First-principles data

| Crystal | Space group | Case | Method | Remark | Result |
|---|---|---|---|---|---|
| the aqueous cleavage of the Si-O bond of Si(OH)2(O⁻)-OSiH3 (a cluster model of SiO2 in an alkali) by F⁻ | - | 3 further explicit waters, etchant at 1 mol/L, associative path | ωB97M-V/C-PCM//B3LYP-D4 | this method missed its lab check; continuum solvation is poor at so high a charge | Gibbs energy barrier at 25 °C (largest rise from the reactants or any minimum reached first) 49.5 kJ/mol; log10 of the Eyring rate per bond in s⁻¹ (25 °C, 1 mol/L of etchant) 4.1 |
| C | Fd-3m | Al on C's site, net spin 1 μB at charge 0 and 0 μB at charge -1 | r²SCAN + one-dimensional multiphonon theory with HSE06 coupling | the carrier changes its orbital on the way; from an extrapolated curve; other routes probably dominate; such values missed their lab check badly, and real capture can be far faster | direct multiphonon capture cross-section at 300 K (hole capture at charge -1) 3.5e-15 cm² |